DFT results

According to DFT-r2SCAN, YSc5Se6 [C2/m, No. 12] has a density of states at the Fermi level of 0.58 per eV per atom.
At the DFT-r2SCAN level, Nb14MoRh [P4/mmm] shows a nearest-neighbour bond length d(Nb–Mo) of 2.81 Å, a NN Nb–Nb separation of 2.82 Å and a nearest-neighbour bond length d(Nb–Rh) of 2.82 Å.